Within r2SCAN+D3(BJ), Ni3Ti-type TiPd$_3$ (remark: doubtful: the average over energy may be far from the value at the Fermi level itself, and can even change the other way) is found to have a N(E) within ~0.4 eV of E$_F$ of 0.441 states/eV per atom.